Computed values

Within DFT (PBE), Al1 In3 Pt2 (space group Cmmm) is found to have an electronic density of states near the Fermi level (within about 0.4 eV) of 0.391 states/eV per atom.